DFT results

GaAlBi2 (R3m) was studied in HSE (remark: doubtful: it includes the strain energy of another functional's geometry), where its formation energy equals 0.0 eV per atom.
monoclinic Sc₂Se₂O₆ClF (Pm) was studied in r²SCAN, where its formation energy equals -2.2 eV per atom.
hexagonal LiBaP (P6₃/mmc) was studied in PET-MAD-S 1.6 (machine-learned potential), where its formation energy equals -1.1 eV per atom.
Within SG4, monoclinic Al₃BN₂As₂ (Cm) is found to have a formation energy of -0.5 eV per atom.